First-principles data

Ti3B4 in Immm, #71
functional: r2SCAN meta-GGA
magnetization M: 0.00 μB per atom

CaMgZnAs2 in P3m1, #156, temperature: 900, bands: hse06, carriers: electrons, doping: 19
functional: strained cells' stresses (r2SCAN+rVV10)
longitudinal elastic modulus (AMSET input): 118 GPa

Li2CoO2F in P-3m1, #164, (0001) facet, no spin
functional: r2SCAN+U
surface energy per unit area: 1.25 J m-2

Cr5(PO4)4 in P-1, #2
functional: Boltzmann equation in r2SCAN+U
remark: without scattering by spins
lattice thermal conductivity anisotropy κ_max/κ_min at 300 K (r2SCAN+U, BTE): 1.41
minimum over directions of the lattice thermal conductivity κl at 300 K from Boltzmann transport using r2SCAN with a Hubbard U correction: 2.89 W/mK
average lattice thermal conductivity at 300 K from the Boltzmann transport equation with r2SCAN+U: 3.45 W/mK
mean phonon thermal conductivity κph at 300 K and 50 nm grain size calculated using r2SCAN with a Hubbard U correction: 2.4 W/mK

Sc5MoN6 in C2/m, #12
functional: r2SCAN meta-GGA
maximum on-site magnetic moment: 1.17 μ_B
spontaneous magnetization: 0.00 T
abs((N_↑ − N_↓)/(N_↑ + N_↓)) at EF: 0.00 %
ferromagnetic stabilization energy relative to the lowest competing magnetic order: -69 meV per magnetic atom

YBiSe3 in R3m, #160, (11-20) facet
functional: r2SCAN+rVV10
surface energy per unit area: 0.78 J m-2

Ba2YInSe5 in Cmc21, #36
functional: r2SCAN+rVV10
bulk elastic modulus: 40 GPa

Mg3InN in Pm-3m
functional: r2SCAN meta-GGA
electrical resistivity of a square nanowire 8 nm wide at 300 K (r2SCAN, with any SOC correction): 27.8 uOhm cm
Drude relaxation time at 300 K (r2SCAN, with any spin-orbit correction): 16.3 fs
Ziman resistivity ρe-ph at T = 77 K (r²SCAN plus SOC correction, if any): 1.45 uOhm cm
Drude plasma energy at the r2SCAN level, with any correction for the spin-orbit interaction: 5.01 eV
d ln ρe-ph/dT at T = 300 K (r2SCAN, SOC-corrected where applicable): 0.397 % per K
ratio of worst-direction to best-direction resistivity in r2SCAN, after any SOC correction: 1.00

tetragonal Fe2B in I4/mcm, (332) surface
functional: r2SCAN meta-GGA
surface energy per unit area: 2.83 J m-2

AgTe5 in Cmcm
functional: r2SCAN+rVV10
shear modulus: 13 GPa
Young's modulus E: 36 GPa

Cu2Te3 in C2/m
functional: r2SCAN+rVV10
volume: 22.9 Å³/atom

SrSn3Te4 in R-3m, #166, no spin
functional: r2SCAN+rVV10
formation enthalpy: -0.70 eV atom⁻¹

LiFeAs in P4/nmm, #129
functional: r2SCAN meta-GGA
shear modulus: 36 GPa
Young's modulus E: 87 GPa

Sc4Ti3O12 in P-1
functional: r2SCAN meta-GGA
bulk elastic modulus: 203 GPa

Hf3GaC2 in P63/mmc, #194
functional: r2SCAN, from the Fermi surface
average plasma frequency: 3.90 eV

PaPt3 in P63/mmc, #194
functional: r2SCAN, intrinsic part, bands filled at 300 K
r²SCAN intrinsic SHC for a spin current polarized along its flow direction: 67 ħ/e S/cm
spin Hall conductivity (r2SCAN): 235 ħ/e S/cm